{"compound": "ZrTiC2", "space_group": "R-3m", "system": "(11-20) surface, 8.0 Å film", "method": "r2SCAN+rVV10", "density of states within about 0.2 eV of the Fermi energy [states/eV per atom]": 0.373}
{"compound": "CoSn (10-10)", "space_group": "No. 194", "system": "13.3 Å slab", "method": "DFT-HSE06", "density of states within about 0.2 eV of the Fermi energy [states/eV per atom]": 0.468}
{"compound": "NiSbAs (0 1 0)", "space_group": "No. 31", "system": "9.8 Å slab", "method": "DFT-PBEsol", "density of states within about 0.2 eV of the Fermi energy [states/eV per atom]": 0.322}
{"compound": "MoAs2 (1 1 0)", "space_group": "No. 12", "system": "12.1 Å slab", "method": "DFT-r2SCAN", "density of states within about 0.2 eV of the Fermi energy [states/eV per atom]": 0.553}
{"compound": "SrMgAu2Zn2 (11-20)", "space_group": "No. 164", "system": "9.0 Å slab", "method": "DFT-r2SCAN", "density of states within about 0.2 eV of the Fermi energy [states/eV per atom]": 0.437}
{"compound": "TiTa4Mo5 (1 0 1)", "space_group": "No. 123", "system": "9.4 Å slab", "method": "DFT-PBEsol", "remark": "doubtful", "density of states within about 0.2 eV of the Fermi energy [states/eV per atom]": 0.923}
{"compound": "BaPdCuGa2", "space_group": "P4/nmm", "method": "DFT (LDA)", "density of states within about 0.2 eV of the Fermi energy [states/eV per atom]": 0.499}
{"compound": "SrNi4P2 (0 0 1)", "space_group": "No. 136", "system": "7.0 Å slab", "method": "r2SCAN+rVV10", "density of states within about 0.2 eV of the Fermi energy [states/eV per atom]": 0.914}
{"compound": "CaPtGa2", "space_group": "Cmcm", "system": "(001) surface, 3.5 Å film", "method": "DFT-HSE06", "density of states within about 0.2 eV of the Fermi energy [states/eV per atom]": 0.366}
{"compound": "NbW4Mo", "space_group": "No. 38", "method": "r2SCAN+SOC", "density of states within about 0.2 eV of the Fermi energy [states/eV per atom]": 0.391}
{"compound": "Ni3Ge", "space_group": "I4/mmm", "method": "DFT-r2SCAN", "density of states within about 0.2 eV of the Fermi energy [states/eV per atom]": 0.644, "mean magnitude of the group velocity on the Fermi surface [10⁵ m/s]": 3.782}
{"compound": "VMo", "space_group": "Pm-3m", "system": "(110) surface, 6.4 Å film", "method": "DFT-PBEsol", "density of states within about 0.2 eV of the Fermi energy [states/eV per atom]": 1.264}
{"compound": "FePd2Au (1 1 0)", "space_group": "No. 123", "system": "7.8 Å slab", "method": "HSE12s", "density of states within about 0.2 eV of the Fermi energy [states/eV per atom]": 0.242, "spin polarization near the Fermi level [%]": 0.02, "largest local magnetic moment (spin contribution) [μB]": 3.612}
{"compound": "NbW5Mo4 (1 1 0)", "space_group": "No. 123", "system": "6.7 Å slab", "method": "r2SCAN+SOC", "density of states within about 0.2 eV of the Fermi energy [states/eV per atom]": 0.888}
{"compound": "Ta3Al2 (1 0 0)", "space_group": "No. 127", "system": "17.3 Å slab", "method": "HISS+SOC", "density of states within about 0.2 eV of the Fermi energy [states/eV per atom]": 0.347}
{"compound": "Ti4Mo (0 0 1)", "space_group": "No. 11", "system": "8.0 Å slab", "method": "HISS", "density of states within about 0.2 eV of the Fermi energy [states/eV per atom]": 0.957}